{"compound": "C6H6B2F2O4", "space_group": "P-1", "method": "HSE06+D3", "calculated band gap [eV]": 4.13}
{"compound": "Nb6NiPt", "space_group": "Pm-3", "method": "MS-PBEl", "calculated band gap [eV]": 0.00}
{"compound": "K2SrPbGe2O7", "space_group": "P3", "method": "LDA", "calculated band gap [eV]": 3.40}
{"compound": "Mo4IrRhCu2", "space_group": "P4/mmm", "method": "HSEsol", "calculated band gap [eV]": 0.00}
{"compound": "Mg2GaVO6", "space_group": "R3", "method": "evGW0@r2SCAN", "calculated band gap [eV]": 4.43}
{"compound": "Sc3Pd2In4", "space_group": "P-6", "method": "HSE06", "calculated band gap [eV]": 0.00}
{"compound": "ordered KAl0.5Ga0.5Se2", "space_group": "C2", "system": "ordering with C2 symmetry, 33% of pairs unlike", "method": "AM05", "calculated band gap [eV]": 2.71}
{"compound": "CsPbH", "space_group": "P21/m", "system": "at the lattice parameters of CsSnH", "method": "HSE03", "calculated band gap [eV]": 0.77}
{"compound": "Nb2C", "space_group": "P-3m1", "system": "+2.25% biaxial strain in the (10-10) plane, other dimensions held", "method": "HSE06", "calculated band gap [eV]": 0.00, "measured": "unstrained NbC0.5 (alloy, orthorhombic): band gap = 0 eV (a metal, no gap)"}
{"compound": "K2AgF3", "space_group": "P-3m1", "method": "LDA", "calculated band gap [eV]": 1.93}
{"compound": "Ba2MnB2O6", "space_group": "C2/m", "system": "(010)-layered antiferromagnetic order", "method": "PBEsol", "calculated band gap [eV]": 1.88}
{"compound": "TiMnRhGe", "space_group": "F-43m", "method": "PBEsol", "calculated band gap [eV]": 0.17}
{"compound": "Ga5N2AsSb2", "space_group": "I-4m2", "method": "LDA", "calculated band gap [eV]": 0.00}
{"compound": "BaInVF6", "space_group": "P3m1", "system": "spins up-up-down", "method": "HSE06", "calculated band gap [eV]": 3.25}
{"compound": "Co2Pt2Ni3", "space_group": "C2/m", "system": "under uniaxial strain of +2.4% in the [010] direction, other dimensions fixed", "method": "PBEsol+DMFT", "calculated band gap [eV]": 0.00}
{"compound": "HfTi2S2Se4", "space_group": "P3m1", "system": "at the lattice parameters of HfZr2S2Se4", "method": "HSE06+D3(BJ)", "calculated band gap [eV]": 0.88}
{"compound": "SrNiO2", "space_group": "Cmcm", "system": "at the lattice parameters of SrZnO2", "method": "mBEEF", "calculated band gap [eV]": 0.00}
{"compound": "V2TaNbO8", "space_group": "Cmm2", "system": "spins ferromagnetic", "method": "LDA", "calculated band gap [eV]": 0.00}
{"compound": "ordered GeZnS1.5Te0.5", "space_group": "Cm", "system": "at the lattice parameters of Ge2Sn2S3Te", "method": "GAM", "calculated band gap [eV]": 0.94}
{"compound": "TiAgCu2", "space_group": "Pmm2", "method": "LDA", "calculated band gap [eV]": 0.00}
{"compound": "Cs4F3Br", "space_group": "Pmmm", "method": "SCAN", "calculated band gap [eV]": 5.00}
{"compound": "Ni8Zn5HgGe2", "space_group": "Cmmm", "system": "+2.4% biaxial strain in the (001) plane", "method": "r2SCAN", "calculated band gap [eV]": 0.00}
{"compound": "In2Al5P4As3", "space_group": "R3m", "method": "MN15", "calculated band gap [eV]": 2.59}
{"compound": "Cu6MgGe", "space_group": "Amm2", "method": "HSE06", "calculated band gap [eV]": 0.00}